Calculated properties

- ordered Cd₀.₇₅Hg₀.₂₅Se (P4̄3m): OFR2 ΔE_mix vs. F4̄3m CdSe and F4̄3m HgSe 3.485 meV per atom